First-principles data

| Crystal | Symmetry | Method | Remark | Photon energy at which the absorption coefficient reaches 1 μm⁻¹ [eV] |
|---|---|---|---|---|
| Ni2SiO4 | Fd-3m | r²SCAN+U with independent particles and r²SCAN+U's gap, where absorption reaches 1 per μm | 0.39 eV above the gap | 4.08 |
| BaMg2Sb2 | P-3m1 | an independent-particle absorption spectrum (r²SCAN+rVV10, shifted to G0W0's gap) | by direct transitions alone, 0.79 eV above the indirect gap | 2.51 |